We ran PBEsol on HSE06 geometries on $\mathrm{Sb_{N}}$ in 2H-AlN (charge +2, spin 1, about Cs symmetry, nucleus: N with 4 Al at 1.87 to 1.91 Å, 2.99 Å from the atom with the most spin, mean of 2 alike) and found that its isotropic ¹⁴N hfcc is 7.64 MHz, its nitrogen-14 anisotropic hyperfine parameter (A∥ − a)/2 is 2.98 MHz, its e²Qq/h (¹⁴N) is -0.39 MHz and its N↑ − N↓ in the atom's Voronoi cell is 0.121 electrons.